According to PBEsol, a neutral Ge vacancy (site 4 of 10) in triclinic Ge10Si5C in #1 (32-atom cell, from the pure elements) (remark: doubtful: it relaxed to a cell whose proportions differ from the given one's by over 8%) has a formation energy of 2.09 eV.
According to PBEsol, the neutral Ag self-interstitial in tetragonal Sc-Fe-Ag compound Sc2FeAg in #123 (32-atom cell, from the pure elements) has a formation energy of 2.56 eV.
At the r2SCAN+D3(BJ) level, a neutral Ga vacancy (site 5 of 5) in trigonal In3Ga5Se6S2 in #156 (48-atom cell, from the pure elements) shows a formation energy of 3.07 eV.
At the PBEsol level, a neutral F interstitial defect in trigonal sodium iron aluminum hydride NaFeAlH6 in #149 (72-atom cell, from the pure elements) shows a formation energy of -3.56 eV.
At the r2SCAN level, a neutral Pb vacancy in rocksalt PbPo (32-atom cell, Po-rich) shows a formation energy of 1.31 eV.
According to PET-OMat-S (machine-learned potential), a neutral Ta vacancy in orthorhombic magnesium tantalum nitride MgTa2N4 in #63 (42-atom cell, from the pure elements) has a formation energy of 10.62 eV.
According to LDA, a neutral H interstitial defect in rhombohedral Pt-Pd-In compound PtPd3In4 in #166 (32-atom cell, from the pure elements) (remark: doubtful: it includes the strain energy of another functional's geometry) has a formation energy of 0.22 eV.
At the PBEsol level, a neutral Fe-on-Si antisite defect in full-Heusler ZrFe2Si (32-atom cell, from the pure elements) shows a formation energy of 2.66 eV.
According to TM, the neutral N self-interstitial in hexagonal chromium nitride CrN2 in #187 (36-atom cell, N-rich) (remark: doubtful: it includes the strain energy of another functional's geometry) has a formation energy of 7.66 eV.
According to PBEsol, a neutral I vacancy (site 1 of 2) in monoclinic Sr4GeTeI2 in #10 (32-atom cell, from the pure elements) has a formation energy of 3.58 eV.
At the r2SCAN level, a neutral Te vacancy in rhombohedral lutetium telluride Lu2Te3 in #148 (30-atom cell, Te-rich) shows a formation energy of 4.30 eV.
According to r2SCAN, a neutral O vacancy in SrPtWO6 in P312 (27-atom cell, from the pure elements) has a formation energy of 2.36 eV.